amorphous InGaZnO4 of low density (5.53 g/cm³), Ga atom (bonded to 4 O; 3.94 Å from the defect) at an O vacancy holding two H (charge 0; as two H on metals; the missing O was bonded to 4 In; nearest metals In at 2.1 Å, In at 2.3 Å, In at 2.3 Å, In at 2.5 Å and Zn at 3.5 Å) by LAK on r²SCAN geometries (remark: such values missed their lab check; a learned potential made the glass; the structure isn't a minimum in HSE06) => ⁷¹Ga NMR quadrupolar coupling parameter C_Q -11.9 MHz